Computed values

Calculations on monoclinic VReO4 (space group C2/m) with DFT (r2SCAN) yield a largest site-resolved magnetic moment of 1.24 μ_B and an absolute DOS spin polarization at E_F of 0.0 %.

Calculations on tetragonal Sr2CuFeO4 (space group P4/mmm) with r2SCAN+rVV10 yield a largest site-resolved magnetic moment of 3.71 μ_B, a magnetization of 0.00 T and an energy of the lowest non-ferromagnetic order relative to the ferromagnetic state of -163 meV per magnetic atom.

Calculations on tetragonal Hg4CoI10 (space group I-4) with r2SCAN+U (remark: the magnetic order is undecided) yield a largest site-resolved magnetic moment of 2.60 μ_B, a magnetization of 0.04 T and an energy of the lowest non-ferromagnetic order relative to the ferromagnetic state of 0.0 meV per magnetic atom.

With DFT (r2SCAN), we obtain for orthorhombic LiGdSiTe4 (space group Pnma) (remark: the magnetic order is undecided) a largest site-resolved magnetic moment of 7.03 μ_B, a magnetization of 0.00 T and an energy of the lowest non-ferromagnetic order relative to the ferromagnetic state of -1 meV per magnetic atom.